Calculated properties

compound & space group & system & functional & remark & surface energy [J/m²] \\
\hline
Ca2Zn3Al & Cm & (010) surface, 4.5 Å film & PBEsol & - & 1.0 \\
In2GaP2Sb & I-4m2 & (100) surface, 4.2 Å film & LDA & doubtful: it includes the strain energy of another functional's geometry & 0.6 \\
K2CdSnS4 & C2 & (100) surface, 10.6 Å film & HSE06 & - & 0.2 \\
RhTa & Pmma & (100) surface, 6.8 Å thick film & PBEsol & - & 2.6 \\
Mg2RhAu & Fm-3m & (110) surface, 6.7 Å film & HSE06 & doubtful: it includes the strain energy of another functional's geometry & 1.2 \\
ordered In$_{0.5}$Al$_{0.5}$Se & C2/c & (010) surface, 12.1 Å thick film & r²SCAN & - & 0.2 \\
Ni$_{5}$Pt$_{6}$Mn & P2/m & (001) surface, 6.5 Å thick film & PBEsol & - & 2.0 \\
CoIr$_{2}$Sc$_{3}$ & P$\bar{3}$m1 & (10$\bar{1}$0) surface, 11.6 Å thick film & SOGGA & doubtful: it includes the strain energy of another functional's geometry & 2.3 \\
Sc$_{5}$GeS$_{4}$ & I4/m & (001) surface, 10.4 Å thick film & r²SCAN+D3(BJ)-ATM & - & 0.8 \\
Sn$_{3}$GaPt$_{2}$Ca$_{2}$ & Cm & (010) surface, 4.4 Å thick film & r²SCAN & - & 0.9 \\
AlGa$_{3}$BAs$_{5}$ & Cm & (010) surface, 3.9 Å thick film & r²SCAN+D3(BJ) & - & 0.7 \\
Zr2CoGa & P21/m & (110) surface, 9.1 Å film & LDA & doubtful: it includes the strain energy of another functional's geometry & 2.3 \\
Pb4SnSe2Te3 & Imm2 & (010) surface, 9.5 Å film & PBEsol & - & 0.2 \\
Ba2MgAl2As4 & C2/m & (010) surface, 6.1 Å film & SCAN+rVV10 & doubtful: it includes the strain energy of another functional's geometry & 1.0 \\
Ga$_{3}$FeMg$_{2}$ & P6$_{3}$/mmc & (10$\bar{1}$0) surface, 13.5 Å thick film & HSE06 & doubtful: it includes the strain energy of another functional's geometry & 0.7 \\
SrRuGe3 & P63/mmc & (10-10) surface, 10.6 Å film & r²SCAN+rVV10 & - & 1.3 \\
CoFe$_{7}$ & Fmmm & (110) surface, 4.0 Å thick film & PBEsol & - & 2.9 \\
ZnLaAsN & P6$_{3}$mc & (11$\bar{2}$0) surface, 8.0 Å thick film & r²SCAN & - & 0.8 \\
Pt$_{3}$Te$_{2}$ & R32 & (0001) surface, 10.6 Å thick film & PBEsol & - & 1.0 \\
ScNbGe & P4/nmm & (001) surface, 14.8 Å film & PBEsol & - & 1.2 \\
K$_{2}$TeBr$_{4}$I$_{2}$ & C2/m & (001) surface, 19.3 Å thick film & r²SCAN+SOC & doubtful: it includes the strain energy of another functional's geometry & 0.1 \\
ordered Mg$_{0.25}$Cd$_{0.5}$Hg$_{0.25}$Te & P3m1 & (11$\bar{2}$0) surface, 9.2 Å thick film & r²SCAN & - & 0.2 \\
ULi$_{2}$N$_{2}$ & P$\bar{3}$m1 & (11$\bar{2}$0) surface, 6.9 Å thick film & mBEEF & doubtful: it includes the strain energy of another functional's geometry & 1.0 \\
MgC2 & P42/mnm & (110) surface, 13.9 Å film & HSE06 & - & 0.8 \\